Simulation summary

[r2SCAN+rVV10] Sr3Pd4Sb4 (strontium palladium antimonide) [Immm, no. 71]: reflectance (450 nm) = 33 %, reflectance (550 nm) = 38 %, reflectance (633 nm) = 47 %, reflectance (650 nm) = 48 %
[r²SCAN] Rh4Sb (rhodium antimonide) [I4/m, no. 87]: states at the Fermi level = 1.17 per eV per atom
[r2SCAN+U] MnCrP2O8 [P1, no. 1]: largest spin moment within a sphere = 3.29 μB
[r²SCAN] Ca6GeSi2 [Immm, no. 71]: magnetic moment = 0.2 μB/atom
[r²SCAN] La3Pd2In9 intermetallic [Immm, no. 71]: electrons per atom (filled shells, La 5d) = 2.1, band centre from the Fermi level (filled shells, La 5d) = -2.11 eV, electrons per atom (filled shells, La 4f) = 0.1, band centre from the Fermi level (filled shells, La 4f) = -1.57 eV, electrons per atom (filled shells, Pd 4d) = 9.3, band centre from the Fermi level (filled shells, Pd 4d) = -3.06 eV
[r²SCAN] RhPd2Pt intermetallic [P4/mmm, no. 123]: plasma frequency = 6.71 eV, rms Fermi velocity = 4.40 ×10⁵ m/s, resistivity times mean free path = 5.82 ×10⁻¹⁶ Ω m², lowest plasma frequency = 6.58 eV, highest plasma frequency = 6.77 eV, resistivity times mean free path along best axis = 5.78 ×10⁻¹⁶ Ω m²
[HSE06] RbLaCu2F8 [I422]: calculated band gap = 5.5 eV
[r2SCAN+rVV10] Ba4PCl5 [Immm]: electrons per atom (filled shells, Ba 5p) = 6.0, band centre from the valence band top (filled shells, Ba 5p) = -13.10 eV, electrons per atom (filled shells, P 3p) = 5.0, band centre from the valence band top (filled shells, P 3p) = -0.37 eV, electrons per atom (filled shells, Cl 3p) = 5.8, band centre from the valence band top (filled shells, Cl 3p) = -4.16 eV
[r2SCAN+rVV10] Ca3SnCl2 (calcium tin chloride) [Immm, no. 71]: calculated band gap = 0.0 eV
[r2SCAN shifted to the HSE06 gap] olivine-type MgCaGeO4: onset of direct absorption at 1 per μm = 5.63 eV, calculated onset above band gap = 0.07 eV, onset of direct absorption at 10 per μm = 6.24 eV, direct absorption at 589 nm = 0.00 per μm, efficiency of an ideal solar cell 0.5 μm thick by direct absorption = 0.0 %
[r²SCAN] Zr3Zn3C [Fd-3m]: unscreened plasma energy of free electrons = 1.73 eV, sunlight absorbed by an opaque piece = 45 %, daylight through a 10 nm film = 27 %, mean interband ε2 from 800 to 2500 nm = 39
[r²SCAN] Sr2MgIr3Sb4 (strontium magnesium iridium antimonide) [P-4m2, no. 115]: volume = 23 Å³/atom
[r2SCAN+U] Bi5FeTi3O15 (bismuth iron titanium oxide) [Cm, no. 8]: distance to the next valence band of its spin = 0.38 eV
[r²SCAN] Sr2Rh4PtSn3 intermetallic [P-4m2, no. 115]: states at the Fermi level = 0.36 per eV per atom
[r2SCAN+rVV10] AmBrCl [Pnma, no. 62]: hole mass (along b) = 24 m_e, hole mass (along c) = 43 m_e
[r2SCAN+U] FeGeF4 [Pmn2_1, no. 31]: electron mass (along b) = 1.1 m_e, electron mass (along a) = 1.3 m_e, electron mass (along c) = 1.4 m_e
[r2SCAN+rVV10] Sr4Te3 (strontium telluride) [R-3m, no. 166]: shear modulus = 15.4 GPa, Young's modulus = 39.0 GPa, Poisson ratio = 0.27, density = 4.27 g/cm³, hydrostatic bulk modulus = 28.2 GPa, universal anisotropy index = 0.07
[r²SCAN] Y6ZnSn2 intermetallic [P-62m, no. 189]: nearest neighbours (Y–Zn) = 2.97 Å, nearest neighbours (Y–Sn) = 3.18 Å
[r2SCAN+rVV10 shifted to the HSE06 gap] NiFrPS4 [I4/mcm, no. 140]: refractive index at 589 nm (across c) = 1.87, refractive index at 589 nm (along c) = 2.24
[r²SCAN] Na2Mn2S3 (sodium manganese sulfide) [C2/c, no. 15]: electron mass (along b) = 3.0 m_e, electron mass (at 11° from c) = 3.8 m_e, electron mass (at 11° from the normal to the bc plane) = 14 m_e
[r²SCAN] Sr2InVO6 (strontium indium vanadium oxide) [Fm-3m, no. 225]: nearest neighbours (V–O) = 1.87 Å, nearest neighbours (In–O) = 2.11 Å, nearest neighbours (Sr–O) = 2.82 Å
[r²SCAN] MgNiPt2 intermetallic [Cmmm, no. 65]: site moments (Ni) = 0.88 μB, site moments (Pt) = 0.16 μB
[r²SCAN] SrMnN2 (strontium manganese nitride) [P2_1/c, no. 14]: hole mass (at 8° from c) = 0.57 m_e, hole mass (at 8° from the normal to the bc plane) = 4.8 m_e, hole mass (along b) = 22 m_e
[r2SCAN+rVV10] CsNaS (cesium sodium sulfide) [P4/nmm, no. 129]: shear modulus = 12.5 GPa, Young's modulus = 32.1 GPa, Poisson ratio = 0.28, density = 3.52 g/cm³, hydrostatic bulk modulus = 24.8 GPa, universal anisotropy index = 0.47